When a (011)-oriented surface of AgBaO9P3 (space group P212121, no. 19) (BaO termination above O, from the bulk band edges) is calculated with r2SCAN, the ionization potential (IP) is 5.4 eV.

When a (01-18)-oriented surface of B2Ba2MgO6 (space group R-3m, no. 166) (2 O termination above B, from the bulk band edges) is calculated with HSE06, the ionization potential (IP) is 5.6 eV.

When a (310)-oriented surface of Ge3N4 (space group I-43d, no. 220) (2 Ge termination above N, from the bulk band edges) is calculated with r2SCAN, the ionization potential (IP) is 6.1 eV.

We ran r2SCAN on a (110)-oriented surface of F4In2Mg (space group C2/c, no. 15) (In termination above F, from the bulk band edges) and found that its ionization potential (IP) is 4.2 eV.

When a (111)-oriented surface of PbSe (space group Cmcm, no. 63) (PbSe termination above PbSe, from the bulk band edges) is calculated with HSE06, the ionization potential (IP) is 5.0 eV.

When a (112)-oriented surface of GeO4Si (space group I-4, no. 82) (O termination above 2 O, from the bulk band edges) is calculated with HSE06, the ionization potential (IP) is 10.9 eV.

In the lab, SiC (phase not stated) shows an ionisation energy of 6.46 eV (p-type; sum of electron affinity and band gap). We ran HSE06 on the (11-20) surface of 21R-SiC (space group R3m) (ending in SiC over SiC, from the bulk band edges) and found that its ionization potential (IP) is 6.5 eV.

When a (100)-oriented surface of BiCu2O2S2Y (space group P4mm, no. 99) (BiCuOS termination above YCuOS, from the bulk band edges) is calculated with r2SCAN, the ionization potential (IP) is 4.6 eV.

When the (110) surface of MnGeO3 (space group C2/c) (ending in O over Mn, from the bulk band edges) is calculated with r2SCAN+U, the ionization potential (IP) is 5.9 eV.

We ran HSE06 on a (112)-oriented surface of F6Sr2Zn (space group Cmce, no. 64) (SrF (out of SrF2) termination above F, ZnF2, F, SrF2 and F, from the bulk band edges) and found that its ionization potential (IP) is 8.5 eV.

When the (100) surface of BaLa2Te4 (space group Cmcm) (ending in BaLa2Te4 over BaLa2Te4, from the bulk band edges) is calculated with HSE06, the ionization potential (IP) is 5.5 eV.

We ran r2SCAN on a (010)-oriented surface of CLiNaO3 (space group P1, no. 1) (Li termination above Li and O, from the bulk band edges) and found that its ionization potential (IP) is 5.4 eV.

We ran HSE06 on a (021)-oriented surface of HfS4Sr2 (space group Pbam, no. 55) (half a layer of S termination above half a layer of S and Sr, from the bulk band edges) and found that its ionization potential (IP) is 5.7 eV.

We ran HSE06 on the (01-12) surface of La3ScO6 (space group R-3) (ending in O (out of LaO2) over LaO (out of LaO2) and La, from the bulk band edges) and found that its ionization potential (IP) is 6.3 eV.

When the (01-12) surface of CaBPO5 (space group P3121) (ending in BO2 over O, from the bulk band edges) is calculated with r2SCAN, the ionization potential (IP) is 8.4 eV.

We ran HSE06 on a (100)-oriented surface of Ge5STe4 (space group Imm2, no. 44) (Ge5STe4 termination above Ge5STe4, from the bulk band edges) and found that its ionization potential (IP) is 4.5 eV.